Computed values

Compound	Symmetry	Case	Method	Remark	Orientationally averaged effective hole mass (harmonic average) [m_0]
Ca1 O6 Sr1 Ti2	No. 123	at the lattice parameters of BaCaTi₂O₆	r2SCAN	doubtful	1.185